{"compound": "ZrSnSe4", "space_group": "#36", "system": "2D slab, 2 layers", "method": "r2SCAN+D3(BJ)", "electron affinity [eV]": 4.2}
{"compound": "Mg2IrCuO6", "space_group": "#146", "system": "Cd_Cu, 1 in 4", "method": "AM05", "density of states within about 0.4 eV of the Fermi level [states/eV per atom]": 0.586}
{"compound": "In7GaPAs7", "space_group": "#1", "system": "neutral Ga_As (site 4 of 7), 32-atom cell, from the pure elements", "method": "r2SCAN+rVV10", "remark": "doubtful: it includes the strain energy of another functional's geometry", "formation energy [eV]": 1.9}
{"compound": "CaTi2O4", "space_group": "#63", "system": "Na_Ti, 1 in 12", "method": "r²SCAN", "lattice constant a [Å]": 3.056, "lattice constant b [Å]": 9.759, "lattice constant c [Å]": 10.08, "mean distance from the doped site to its 6 nearest neighbours [Å]": 2.200, "change in volume per atom [%]": 0.506}
{"compound": "HfTiGa2", "space_group": "P4/mmm", "method": "r2SCAN+SOC", "density of states within about 0.4 eV of the Fermi level [states/eV per atom]": 0.617}
{"compound": "SrLa4Se5 (001) surface", "space_group": "#139", "system": "15.1 Å film", "method": "GGA-PBEsol", "density of states within about 0.2 eV of the Fermi level [states/eV per atom]": 0.472}
{"compound": "TaSnS3Se", "space_group": "#156", "system": "N_S (site 2 of 3), 1 in 12", "method": "rVV10", "density of states within about 0.4 eV of the Fermi level [states/eV per atom]": 0.426}
{"compound": "LiMnIrO6 (11-20) surface", "space_group": "#149", "system": "5.0 Å film", "method": "HISS", "remark": "doubtful: this k-mesh is coarse for a metal", "electron affinity [eV]": 6.1}
{"compound": "YbNi4P2", "space_group": "P42/mnm", "system": "(001) surface, 5.3 Å film", "method": "r2SCAN+rVV10", "remark": "doubtful: it includes the strain energy of another functional's geometry", "surface energy [J/m2]": 2.2}
{"compound": "Zn2AlNO2", "space_group": "Cmc21", "system": "Pb substituting for Al, 1 in 6", "method": "HSE", "remark": "doubtful: the moment doesn't fit the electron count, so bands are partly filled on this k-mesh", "calculated widest gap near the Fermi level [eV]": 1.323, "calculated gap between filled and empty levels [eV]": 0.000, "net spin moment of the cell [μB]": 0.750, "largest spin moment on one atom [μB]": 0.159}
{"compound": "Cu2CdGeSSe3", "space_group": "#8", "method": "r²SCAN", "hole mass (harmonic mean over directions) [m_e]": 0.171}
{"compound": "HgHI", "space_group": "#1", "method": "HSEsol", "mean electron effective mass [m_e]": 0.37}
{"compound": "Zr3TiN4", "space_group": "#139", "method": "WC", "density of states within about 0.4 eV of the Fermi level [states/eV per atom]": 0.399}
{"compound": "SrHgO2", "space_group": "#166", "method": "r²SCAN", "formation energy [eV/atom]": -1.9}
{"compound": "Si6GeSn5", "space_group": "Cm", "system": "neutral Si-on-Sn antisite (site 4 of 5), 36-atom cell", "method": "r²SCAN", "mean outward shift of the defect site's first shell of neighbours [Å]": -0.169, "largest shift of a host atom [Å]": 0.215}
{"compound": "Ti2ZnGe3 (010) surface", "space_group": "#38", "system": "7.3 Å film", "method": "r²SCAN", "remark": "doubtful: the cells may differ in a second way, such as a distortion that only some of them made, so their differences needn't come from the stated change", "surface energy [J/m2]": 1.9}
{"compound": "Cs2Te3", "space_group": "#71", "system": "Se_Te (4-fold site), 1 in 21", "method": "r²SCAN", "substitution energy [eV]": 0.3}
{"compound": "CuB2C8N8", "system": "sheet", "method": "r2SCAN+D4", "calculated gap between filled and empty levels [eV]": 1.609}
{"compound": "CaZn2P2 (10-11) surface", "space_group": "#164", "system": "9.2 Å film", "method": "r²SCAN", "surface energy [J/m2]": 1.1}
{"compound": "Cs3BiTe3", "space_group": "#160", "method": "r2SCAN+rVV10", "hole mass (harmonic mean over directions) [m_e]": 1.420}
{"compound": "V4Fe4Ir5 (100) surface", "space_group": "#87", "system": "9.4 Å film", "method": "r²SCAN", "remark": "doubtful", "density of states within about 0.2 eV of the Fermi level [states/eV per atom]": 0.847, "spin polarisation near the Fermi level [%]": -24.83, "largest spin moment on one atom [μB]": 3.011}
{"compound": "Ti2C", "space_group": "#141", "system": "Ru_Ti, 1 in 16", "method": "TM", "remark": "doubtful: it includes the strain energy of another functional's geometry", "substitution energy [eV]": 1.4}
{"compound": "BaCaPb (100) surface", "space_group": "#129", "system": "10.5 Å film", "method": "r2SCAN+rVV10", "electron affinity [eV]": 2.5}
{"compound": "SrAg3Ga9", "space_group": "P-1", "system": "neutral Ga vacancy (10-fold site), 26-atom cell, from the pure elements", "method": "r²SCAN", "formation energy [eV]": -0.3}
{"compound": "RhPoAt", "space_group": "#12", "method": "rVV10", "remark": "without LO-TO splitting", "highest zone-center phonon frequency [cm-1]": 176}
{"compound": "Co3CuS8", "space_group": "#148", "system": "Se_S (next to 3 Co and 1 S), 1 in 16", "method": "HSE", "substitution energy [eV]": 0.1}
{"compound": "KGdS2", "space_group": "R-3m", "system": "(11-20) surface, 8.1 Å film", "method": "SevenNet-0 (machine-learned potential)", "surface energy [J/m2]": 0.6}
{"compound": "NbNiSi", "space_group": "P4/nmm", "system": "Ga substituting for Si, 1 in 8", "method": "r2SCAN+rVV10", "density of states within about 0.4 eV of the Fermi level [states/eV per atom]": 0.672}
{"compound": "Ir4Co", "system": "film, in (0001) orientation,, about 11 Å thick ({111} on the underlying cubic axes), with Rh for the outermost Ir", "method": "LDA", "net magnetic moment [μB/atom]": 0.3}
{"compound": "MoNi4 (101) surface", "space_group": "#87", "system": "8.9 Å film", "method": "r²SCAN", "surface energy [J/m2]": 3.0}
{"compound": "Bi2Te3-type In2Te3", "system": "2D slab, 1 layer", "method": "r2SCAN+D3(BJ)", "density of states within about 0.2 eV of the Fermi level [states/eV per atom]": 0.326}
{"compound": "InGa2AlO6", "space_group": "C2/c", "system": "(010) surface, 9.0 Å film", "method": "r2SCAN+rVV10", "remark": "doubtful: it includes the strain energy of another functional's geometry", "surface energy [J/m2]": 1.5}